Computed values

C4H6CoN14 (P-1) | r2SCAN+rVV10 | average electron effective mass: 12.00 m₀
Ir3La2Ta (R-3m) | DFT-r2SCAN | average Bader volume per La atom: 19.3 Å^3 | average Bader volume per Ta atom: 15.2 Å^3 | average Bader volume per Ir atom: 22.3 Å^3